Compound, Symmetry, Method, Calculated direct QP gap (G₀W₀+SOC) [eV], Calculated offset of the smallest direct gap above the band gap in G0W0 with SOC [eV]
Na2HPO3·5H2O, #31, G0W0 from r2SCAN, 9.08, 0.07
Ga2Si2O7, #14, G0W0 from r2SCAN (with r2SCAN's spin-orbit coupling added), 7.25, 0.09